First-principles data

At the mBJ level, ordered Sc0.5In0.5N in R-3m, rhombohedral shows a computed band gap Eg of 2.8 eV.